Relaxed structures from a DFT study of interstitial Li at the C core of the 30° Shockley partial in SiC (F-43m)

They can include metastable forms and reference structures, such as a clean host or a free molecule. Learned potentials proposed many of the starting structures, and made any amorphous part.

The defect in the dipole's cell (C288LiSi288, net moment 1 μB), relaxed in r2SCAN:
577
Lattice="16.4965 -15.1155 0.7512 15.6266 15.1155 -0.6638 0 0 12.3218" pbc="T T T"
C 9.608 7.226 -0.275
Si 20.344 5.346 -0.165
C 20.325 7.224 -0.169
Si 11.405 7.851 -0.189
Si 22.096 7.858 -0.224
C 11.422 9.745 -0.167
C 16.86 2.197 -0.056
Si 13.28 2.823 -0.097
Si 18.622 2.831 -0.08
C 13.226 4.708 -0.145
C 18.576 4.714 -0.123
Si 15.007 5.336 -0.122
C 14.988 7.222 -0.131
Si 16.769 7.848 -0.126
C 16.77 9.734 -0.099
Si 13.218 10.368 -0.105
Si 18.547 10.357 -0.116
C 18.561 12.241 -0.061
Si 11.696 0.293 0.039
C 13.262 12.259 -0.033
Si 15.058 12.896 -0.011
C 10.002 -0.383 0.125
Si 10.003 -2.276 0.23
Si 20.634 -2.188 0.179
C 22.52 -5.332 0.317
C 24.322 -2.761 0.334
Si 8.261 -4.826 0.369
Si 24.315 -4.681 0.387
C 8.281 -3.002 0.363
C 6.467 -5.393 0.459
Si 4.7 -2.257 0.569
Si 26.149 -2.174 0.655
C 4.705 -0.364 0.725
Si 3.021 0.313 0.768
C 31.664 -0.323 0.854
Si 29.917 0.317 0.902
C 3.233 2.205 0.92
C 26.302 -0.286 0.958
Si 5.057 2.811 0.984
Si 26.523 2.894 1.141
C 5.099 4.706 1.058
C 26.546 4.764 1.175
Si 6.904 5.317 1.186
Si 8.709 7.872 1.239
C 7.368 -0.504 1.269
C 8.792 2.14 1.306
C 24.752 2.348 1.26
C 10.528 4.7 1.323
Si 22.997 5.386 1.289
C 22.987 7.251 1.298
Si 10.575 2.808 1.377
Si 21.274 2.845 1.403
C 15.908 4.71 1.426
C 21.238 4.727 1.367
Si 12.318 5.333 1.379
Si 17.682 5.339 1.417
C 12.306 7.224 1.364
C 17.66 7.222 1.41
Si 14.094 7.85 1.406
Si 19.436 7.848 1.383
C 14.105 9.74 1.435
C 19.432 9.728 1.404
C 23.088 -0.31 1.492
C 14.189 2.195 1.468
C 19.519 2.204 1.466
Si 15.958 2.826 1.471
Si 15.89 10.366 1.452
C 15.926 12.256 1.515
Si 17.709 12.891 1.506
C 12.555 -0.329 1.609
C 17.85 -0.318 1.585
Si 9.012 0.261 1.558
Si 14.3 0.308 1.577
Si 19.604 0.32 1.552
Si 24.727 0.529 1.595
C 14.396 -12.902 1.698
Si 16.178 -12.271 1.678
C 16.229 -10.381 1.735
Si 18.015 -9.753 1.747
Si 16.223 -4.72 1.74
C 16.178 -2.835 1.69
Si 12.624 -2.216 1.702
Si 17.946 -2.203 1.685
Si 12.691 -9.738 1.784
C 12.693 -7.858 1.802
C 18.032 -7.863 1.767
Si 14.466 -7.232 1.769
Si 19.819 -7.238 1.802
C 14.45 -5.348 1.756
C 19.812 -5.347 1.781
Si 10.897 -4.746 1.815
Si 21.598 -4.712 1.829
C 10.874 -2.866 1.775
C 21.558 -2.823 1.764
Si 7.368 -2.318 1.841
Si 23.334 -2.159 1.786
C 23.416 -7.888 1.915
Si 9.142 -7.259 1.896
C 9.137 -5.4 1.903
C 25.22 -5.332 1.963
Si 5.581 -4.77 2.017
Si 27.026 -4.728 2.113
C 5.593 -2.899 2.051
C 27.064 -2.835 2.19
Si 5.796 0.26 2.159
Si 28.881 -2.217 2.267
C 2.16 -0.329 2.289
Si 0.422 0.315 2.334
C 29.024 -0.323 2.422
Si 27.293 0.323 2.509
C 5.992 2.147 2.512
C 27.377 2.224 2.651
Si 25.662 5.388 2.738
Si 7.825 2.748 2.772
Si 23.892 2.949 2.829
C 7.815 4.666 2.757
C 23.878 4.801 2.82
Si 9.611 5.322 2.836
C 9.61 7.229 2.805
C 22.165 2.225 2.943
C 13.226 4.709 2.936
Si 20.345 5.349 2.915
C 14.99 7.223 2.949
C 20.326 7.228 2.911
Si 11.406 7.855 2.891
Si 22.098 7.864 2.856
C 11.421 9.75 2.914
Si 22.225 0.333 3.043
C 11.497 2.186 2.957
C 16.86 2.197 3.024
Si 13.275 2.821 2.986
Si 18.622 2.831 3
C 18.577 4.715 2.957
Si 15.008 5.336 2.959
Si 16.772 7.851 2.955
C 16.777 9.738 2.98
Si 13.217 10.371 2.977
Si 18.558 10.364 2.962
C 18.592 12.254 3.012
C 15.194 -0.321 3.131
C 20.489 -0.31 3.12
Si 11.618 0.301 3.11
Si 16.948 0.311 3.111
C 13.258 12.262 3.051
Si 15.055 12.896 3.071
C 17.054 -12.904 3.206
Si 18.851 -12.275 3.22
C 13.514 -2.84 3.249
C 18.857 -2.833 3.249
Si 15.275 -2.206 3.218
C 9.859 -0.346 3.157
Si 13.527 -12.266 3.258
C 13.568 -10.377 3.308
C 18.904 -10.384 3.286
Si 20.702 -9.768 3.341
Si 15.346 -9.749 3.285
C 15.356 -7.862 3.305
Si 17.136 -7.235 3.304
C 11.787 -5.357 3.348
C 17.123 -5.347 3.289
Si 13.554 -4.723 3.297
Si 18.903 -4.72 3.304
Si 9.959 -2.23 3.299
Si 20.631 -2.194 3.264
C 10.032 -7.861 3.419
C 20.723 -7.869 3.355
Si 11.803 -7.234 3.356
Si 22.517 -7.24 3.429
C 22.522 -5.331 3.396
Si 8.234 -4.758 3.441
C 8.212 -2.875 3.417
C 24.331 -2.751 3.411
C 6.462 -5.381 3.538
Si 24.318 -4.678 3.466
Si 4.754 -2.241 3.631
Si 26.178 -2.186 3.733
C 4.885 -0.347 3.72
Si 3.119 0.304 3.812
C 31.647 -0.324 3.94
Si 29.901 0.317 3.994
Si 24.773 0.528 3.959
C 3.255 2.199 3.993
C 26.417 -0.319 4.051
Si 5.075 2.802 4.055
C 5.106 4.703 4.133
Si 26.537 2.902 4.226
C 24.781 2.342 4.345
C 26.552 4.771 4.255
Si 6.909 5.318 4.26
Si 8.71 7.874 4.318
C 8.777 2.153 4.388
C 10.527 4.702 4.405
C 21.236 4.731 4.448
Si 22.995 5.395 4.378
C 12.307 7.225 4.444
C 22.984 7.261 4.382
C 14.186 2.195 4.547
C 19.515 2.206 4.546
Si 10.566 2.81 4.46
Si 21.27 2.848 4.486
C 15.907 4.71 4.506
Si 12.318 5.334 4.459
Si 17.681 5.339 4.498
C 17.66 7.222 4.49
Si 19.435 7.849 4.463
Si 14.096 7.851 4.486
C 14.108 9.741 4.513
C 19.431 9.728 4.486
Si 15.895 10.368 4.53
C 23.198 -0.273 4.598
Si 14.279 0.308 4.648
Si 19.592 0.32 4.641
Si 15.956 2.824 4.551
C 15.936 12.258 4.59
Si 17.725 12.893 4.576
C 12.52 -0.325 4.671
C 17.841 -0.318 4.668
Si 8.959 0.283 4.68
C 14.392 -12.903 4.779
Si 16.178 -12.271 4.758
C 16.229 -10.381 4.816
Si 18.016 -9.752 4.826
C 18.033 -7.862 4.847
Si 14.467 -7.231 4.85
C 14.449 -5.348 4.837
Si 16.222 -4.72 4.821
C 10.849 -2.847 4.842
C 16.175 -2.835 4.771
C 21.575 -2.81 4.843
Si 12.605 -2.21 4.776
Si 17.943 -2.203 4.766
Si 12.694 -9.734 4.865
C 12.695 -7.855 4.883
Si 19.822 -7.236 4.881
C 19.817 -5.343 4.861
Si 10.886 -4.728 4.89
Si 21.605 -4.704 4.908
Si 23.364 -2.14 4.873
C 23.417 -7.887 4.994
Si 9.134 -7.237 4.97
C 9.12 -5.364 4.972
C 25.219 -5.33 5.044
Si 7.347 -2.3 5.019
C 7.357 -0.483 5.001
Si 5.576 -4.767 5.103
C 5.583 -2.902 5.144
Si 27.025 -4.727 5.198
C 27.06 -2.835 5.284
C 2.195 -0.325 5.332
Si 5.769 0.286 5.339
Si 28.876 -2.211 5.355
Si 0.445 0.314 5.393
C 29.002 -0.317 5.524
Si 27.248 0.336 5.608
C 5.973 2.171 5.611
C 27.377 2.229 5.735
C 7.813 4.674 5.839
Si 25.657 5.39 5.815
Si 7.813 2.756 5.851
Si 23.897 2.908 5.897
C 23.882 4.78 5.894
Si 9.61 5.325 5.916
C 9.611 7.232 5.886
Si 22.095 7.871 5.939
C 11.499 2.189 6.036
C 22.162 2.226 6.018
C 13.226 4.71 6.016
C 18.576 4.715 6.038
Si 15.008 5.337 6.039
Si 20.344 5.35 5.997
C 14.99 7.224 6.03
C 20.325 7.23 5.993
Si 11.408 7.855 5.971
Si 16.771 7.851 6.035
C 11.425 9.749 5.994
Si 18.555 10.363 6.044
Si 22.259 0.344 6.105
C 16.857 2.197 6.105
Si 13.274 2.822 6.066
Si 18.621 2.831 6.081
C 16.775 9.737 6.061
Si 13.221 10.371 6.056
C 18.581 12.249 6.096
C 13.268 12.261 6.128
Si 15.067 12.897 6.148
C 15.179 -0.321 6.206
C 20.505 -0.304 6.182
Si 11.619 0.301 6.199
Si 16.939 0.311 6.189
C 17.062 -12.905 6.281
Si 13.526 -12.266 6.34
Si 18.86 -12.277 6.292
C 13.503 -2.837 6.323
C 18.86 -2.831 6.327
Si 15.267 -2.206 6.295
Si 20.634 -2.188 6.339
C 9.881 -0.34 6.267
C 13.569 -10.377 6.388
C 18.908 -10.386 6.362
Si 20.705 -9.768 6.415
Si 15.347 -9.75 6.365
C 15.358 -7.862 6.384
C 20.724 -7.87 6.433
Si 11.8 -7.23 6.432
Si 17.138 -7.235 6.383
C 11.78 -5.35 6.422
C 17.125 -5.347 6.368
Si 13.549 -4.721 6.374
Si 18.905 -4.719 6.383
Si 9.955 -2.224 6.39
C 10.026 -7.851 6.494
Si 22.516 -7.238 6.506
C 22.521 -5.332 6.477
Si 8.235 -4.757 6.541
Si 24.316 -4.68 6.547
C 8.224 -2.902 6.546
C 24.322 -2.76 6.495
C 6.461 -5.377 6.624
Si 4.732 -2.244 6.715
Si 26.149 -2.174 6.816
C 4.778 -0.349 6.804
Si 3.067 0.311 6.899
C 31.677 -0.323 7.011
C 26.302 -0.286 7.119
Si 29.925 0.317 7.062
C 3.244 2.205 7.078
Si 5.063 2.819 7.138
C 5.102 4.714 7.218
Si 26.524 2.895 7.3
C 26.547 4.766 7.332
Si 6.903 5.332 7.333
C 24.752 2.348 7.42
Si 8.711 7.877 7.398
C 8.786 2.161 7.46
Si 10.571 2.809 7.536
C 10.529 4.704 7.486
C 21.238 4.73 7.528
Si 12.319 5.335 7.539
Si 22.997 5.391 7.45
C 12.307 7.226 7.525
C 22.985 7.259 7.46
Si 19.436 7.853 7.545
C 14.184 2.194 7.629
C 19.519 2.205 7.626
Si 15.955 2.825 7.632
Si 21.274 2.847 7.563
C 15.907 4.71 7.587
Si 17.681 5.34 7.578
C 17.661 7.224 7.571
Si 14.096 7.852 7.567
C 14.108 9.742 7.595
C 19.433 9.733 7.569
Si 15.895 10.369 7.612
C 17.848 -0.319 7.742
C 23.089 -0.31 7.652
Si 14.279 0.308 7.731
Si 19.603 0.32 7.711
C 15.935 12.26 7.674
Si 17.723 12.894 7.663
Si 16.183 -12.272 7.836
C 16.176 -2.835 7.846
Si 17.945 -2.203 7.843
C 12.523 -0.327 7.76
Si 8.93 0.274 7.783
Si 24.727 0.529 7.754
C 14.4 -12.903 7.857
C 16.232 -10.382 7.895
Si 18.018 -9.754 7.905
Si 12.692 -9.737 7.942
C 18.033 -7.864 7.927
Si 14.467 -7.232 7.927
C 14.449 -5.348 7.913
C 19.813 -5.347 7.941
Si 16.222 -4.72 7.898
C 10.851 -2.851 7.929
C 21.558 -2.823 7.924
Si 12.606 -2.212 7.858
Si 23.335 -2.158 7.946
C 12.693 -7.857 7.959
Si 19.821 -7.238 7.961
Si 10.887 -4.73 7.972
Si 21.599 -4.712 7.989
C 23.416 -7.879 8.074
Si 9.135 -7.238 8.055
C 9.122 -5.367 8.065
C 25.221 -5.329 8.124
Si 7.346 -2.243 8.12
Si 5.579 -4.754 8.185
C 5.583 -2.883 8.229
C 7.34 -0.433 8.167
Si 27.028 -4.725 8.273
Si 5.71 0.251 8.322
C 27.066 -2.833 8.351
Si 28.883 -2.216 8.427
C 2.194 -0.325 8.438
Si 0.442 0.314 8.487
C 29.028 -0.323 8.58
Si 27.296 0.323 8.668
C 5.971 2.172 8.689
C 27.378 2.224 8.809
Si 7.83 2.819 8.882
C 7.814 4.698 8.918
Si 25.662 5.387 8.893
Si 23.892 2.949 8.988
C 23.878 4.801 8.978
Si 9.617 5.332 8.996
C 9.612 7.234 8.967
Si 22.097 7.868 9.019
C 11.493 2.18 9.119
C 22.165 2.225 9.103
Si 13.273 2.819 9.148
C 13.224 4.707 9.098
C 18.577 4.715 9.118
Si 15.007 5.336 9.12
Si 20.345 5.35 9.076
C 14.989 7.223 9.11
C 20.326 7.23 9.073
Si 11.408 7.857 9.052
Si 16.771 7.851 9.116
C 16.776 9.739 9.143
C 11.422 9.752 9.075
Si 13.218 10.372 9.138
Si 18.557 10.366 9.126
Si 22.225 0.332 9.203
C 16.86 2.197 9.183
Si 18.622 2.831 9.16
C 13.259 12.263 9.211
C 18.588 12.257 9.183
Si 15.057 12.897 9.23
C 15.194 -0.321 9.281
C 20.489 -0.31 9.279
Si 11.627 0.293 9.292
Si 16.948 0.311 9.266
C 17.057 -12.905 9.365
Si 13.528 -12.266 9.416
Si 18.852 -12.275 9.375
C 18.906 -10.384 9.445
Si 15.347 -9.75 9.444
C 17.123 -5.348 9.448
C 13.514 -2.841 9.4
C 18.857 -2.833 9.408
Si 15.274 -2.207 9.373
Si 20.631 -2.194 9.424
C 9.882 -0.357 9.382
C 13.568 -10.377 9.466
Si 20.702 -9.762 9.499
C 15.357 -7.862 9.463
C 20.723 -7.866 9.516
Si 11.804 -7.235 9.51
Si 17.137 -7.235 9.463
C 11.788 -5.358 9.498
Si 13.554 -4.724 9.452
Si 18.903 -4.72 9.464
Si 9.965 -2.235 9.48
C 10.033 -7.864 9.569
Si 22.517 -7.237 9.59
C 22.523 -5.329 9.558
Si 8.235 -4.754 9.63
Si 24.319 -4.677 9.627
C 24.331 -2.75 9.572
C 6.461 -5.376 9.705
C 8.215 -2.876 9.651
Si 4.746 -2.235 9.807
Si 26.179 -2.186 9.893
C 4.857 -0.331 9.937
Si 3.098 0.309 9.999
Li 7.078 0.887 10.009
C 31.654 -0.323 10.094
Si 24.773 0.527 10.119
C 26.418 -0.318 10.21
Si 29.904 0.317 10.151
C 3.24 2.206 10.159
Si 5.045 2.824 10.22
C 5.1 4.714 10.299
Si 26.537 2.901 10.384
C 26.552 4.769 10.412
Si 6.902 5.325 10.428
C 24.782 2.341 10.505
Si 22.995 5.389 10.537
C 22.986 7.254 10.541
Si 8.709 7.875 10.481
C 8.748 2.108 10.56
Si 10.561 2.788 10.618
Si 21.27 2.846 10.646
C 10.517 4.687 10.566
C 21.236 4.728 10.608
Si 12.314 5.326 10.62
C 12.303 7.219 10.605
Si 14.093 7.848 10.647
Si 19.435 7.848 10.625
C 14.191 2.194 10.708
C 19.515 2.205 10.706
Si 15.96 2.825 10.712
C 15.908 4.71 10.667
Si 17.682 5.339 10.658
C 17.66 7.222 10.651
C 14.105 9.738 10.675
C 19.429 9.728 10.651
Si 15.891 10.366 10.692
Si 17.711 12.893 10.742
C 12.563 -0.331 10.832
C 17.842 -0.319 10.825
C 23.197 -0.273 10.758
Si 14.303 0.308 10.806
Si 19.592 0.32 10.8
C 15.927 12.257 10.752
C 14.393 -12.903 10.938
Si 16.177 -12.271 10.917
C 16.176 -2.835 10.928
Si 12.625 -2.218 10.935
Si 17.943 -2.203 10.925
C 16.229 -10.381 10.975
Si 18.015 -9.752 10.986
Si 12.695 -9.735 11.023
C 12.695 -7.856 11.04
C 18.033 -7.862 11.007
Si 14.467 -7.231 11.008
Si 19.821 -7.235 11.043
C 14.45 -5.348 10.995
C 19.816 -5.342 11.022
Si 10.898 -4.749 11.047
Si 16.222 -4.72 10.98
C 10.876 -2.87 11.002
C 21.575 -2.81 11.004
Si 23.364 -2.14 11.034
Si 9.035 0.212 10.984
Si 9.142 -7.261 11.125
C 9.139 -5.404 11.127
Si 21.605 -4.704 11.07
C 23.416 -7.884 11.158
C 25.219 -5.33 11.206
Si 5.576 -4.769 11.268
C 5.576 -2.897 11.323
Si 7.349 -2.313 11.261
Si 27.024 -4.727 11.359
C 27.06 -2.835 11.444
Si 28.875 -2.211 11.515
C 2.172 -0.325 11.509
Si 5.638 0.242 11.617
Si 0.429 0.315 11.559
C 29.002 -0.316 11.682
C 7.336 -0.49 11.816
Si 27.247 0.336 11.768
C 5.948 2.149 11.763
C 27.376 2.23 11.896
Si 7.806 2.75 12.035
C 7.806 4.663 12.002
Si 25.66 5.381 11.976
Si 23.897 2.905 12.057
C 23.882 4.775 12.054
Si 9.607 5.318 12.079
C 11.504 2.179 12.197
C 22.162 2.225 12.179
C 20.504 -0.305 12.343
Si 22.259 0.343 12.266
C 17.054 -12.904 12.444
C 15.194 -0.321 12.37
Si 16.948 0.311 12.352
Si 13.525 -12.266 12.501
Si 18.848 -12.273 12.458
C 13.567 -10.377 12.549
C 18.904 -10.383 12.525
Si 15.346 -9.749 12.526
C 15.356 -7.861 12.545
Si 17.137 -7.234 12.545
C 17.124 -5.347 12.529
Si 13.555 -4.725 12.536
Si 18.904 -4.718 12.545
C 13.515 -2.841 12.487
C 18.859 -2.831 12.488
Si 15.276 -2.206 12.457
Si 20.7 -9.764 12.582
C 20.722 -7.868 12.597
Si 11.803 -7.238 12.594
C 11.788 -5.36 12.585
C 10.031 -7.867 12.654
Si 22.515 -7.239 12.671
